Computed values

[PBE0] AlPS3Se (P1, No. 1), Co-for-Al substitution (Co_Al), on 1 of 6 sublattice sites: theoretical energy of the lowest unoccupied state relative to the highest occupied state = 1.769 eV, cell spin magnetic moment = 4 Bohr magnetons, maximum local spin moment = 2.675 Bohr magnetons
[PBEsol] SrCo2GeP (I4mm, No. 107): cell volume per atom = 17 Å^3/atom
[HSE06] strontium platinum hydride (Sr2PtH4) (I4/mmm, No. 139), neutral vacancy on the H sublattice (V_H) (12-fold site), periodic cell with 35 atoms: theoretical largest eigenvalue gap in the neighborhood of the Fermi level = 1.240 eV, theoretical energy of the lowest unoccupied state relative to the highest occupied state = 0.000 eV
[PBEsol] C40 VSi2 (P6422), (11-20) surface, 5.3 Å film: theoretical bandgap = 0.0 eV [observed: bulk VSi2 (P6222): band gap = 0 eV (a metal, no gap)]
[HISS] barium oxide (Ba4O3) (P-43m, No. 215), Ca-for-Ba substitution (Ca_Ba), on 1 of 16 sublattice sites: theoretical largest eigenvalue gap in the neighborhood of the Fermi level = 2.273 eV, theoretical energy of the lowest unoccupied state relative to the highest occupied state = 0.437 eV
[PBEsol] calcium magnesium nickel antimonide (Ca2MgNi4Sb3) (P-4m2, No. 115), neutral vacancy on the Sb sublattice (V_Sb) (5-fold site), periodic cell with 30 atoms: DOS within ~0.4 eV of EF = 0.679 states/eV per atom
[r²SCAN+D3(BJ)] Sr2SiO4 (P21/m), (110) surface, 7.7 Å film: E_vac − E_VBM = 3.9 eV
[SOGGA11] lanthanum titanium manganese boride (La2Ti3MnB4) (C222, No. 21) (remark: doubtful: it includes the strain energy of another functional's geometry): E_form = -0.2 eV/atom